Calculated properties

Q: What does RPBE give for an isolated Mo adatom on Ru(0001) with 25% Co in the top layer (remark: the same calculation in r2SCAN+rVV10 missed its lab check on metal adatoms; the added element's arrangement is assumed)?
A: The E_ads (vs. isolated atom, negative = bound) is -4.817 eV.

Task: estimate the r2SCAN+rVV10 result for an isolated F adatom on Ir(111) (remark: not checked against measurements).
Answer: E_ads (vs. isolated atom, negative = bound) -3.435 eV

Q: What does GGA-PBEsol give for one Mo adatom on Mo(110) with substitutional Ti at x = 0.25 in the first atomic layer (remark: the same calculation in r2SCAN+rVV10 missed its lab check on metal adatoms; the added element's arrangement is assumed)?
A: The E_ads (vs. isolated atom, negative = bound) is -5.873 eV.

Task: estimate the RPBE result for a single Al adatom on bare tetragonal W2N(001), of the β-Mo2N type (remark: the same calculation in r2SCAN+rVV10 missed its lab check on metal adatoms; the surface is metastable, as it has a lower form).
Answer: E_ads (vs. isolated atom, negative = bound) -3.631 eV

Q: What does r2SCAN+rVV10 give for an isolated Mo adatom on Ta(110) with 25% Ga in the top layer (remark: this method missed its lab check on metal adatoms; the added element's arrangement is assumed)?
A: The E_ads (vs. isolated atom, negative = bound) is -4.925 eV.

Task: estimate the RPBE result for one Cu adatom on Cu(111) with substitutional Ag at x = 0.25 in the first atomic layer (remark: the same calculation in r2SCAN+rVV10 missed its lab check on metal adatoms; the added element's arrangement is assumed).
Answer: E_ads (vs. isolated atom, negative = bound) -2.440 eV

Q: What does r2SCAN+rVV10 give for an isolated Ru adatom on W(110) with 25% Ag in the top layer (remark: this method missed its lab check on metal adatoms; the added element's arrangement is assumed)?
A: The E_ads (vs. isolated atom, negative = bound) is -6.746 eV.

Q: What does r2SCAN+rVV10 give for an isolated Cu adatom on Co(0001) with 25% Ir in the top layer (remark: this method missed its lab check on metal adatoms; the added element's arrangement is assumed)?
A: The E_ads (vs. isolated atom, negative = bound) is -3.357 eV.

Task: estimate the RPBE result for a single Mn adatom on bare TiN(100) (remark: the same calculation in r2SCAN+rVV10 missed its lab check on metal adatoms; the program warned about an electronic state).
Answer: E_ads (vs. isolated atom, negative = bound) -1.018 eV

Task: estimate the HSE06+D3(BJ)//r2SCAN+rVV10 result for a single W adatom on bare GaN(10-10) (remark: the same calculation in r2SCAN+rVV10 missed its lab check on metal adatoms; the adatom is metastable, as it's lower once it enters or rearranges the surface; functionals disagree on its spin).
Answer: E_ads (vs. isolated atom, negative = bound) -4.079 eV

Task: estimate the GGA-PBEsol result for an isolated Gd adatom on Ag(111) (remark: the same calculation in r2SCAN+rVV10 missed its lab check on metal adatoms).
Answer: E_ads (vs. isolated atom, negative = bound) -3.339 eV

Task: estimate the RPBE result for a single nitrogen adatom on a bare ZrN(100) surface (remark: not checked against measurements; the program warned about an electronic state).
Answer: E_ads (vs. isolated atom, negative = bound) -4.163 eV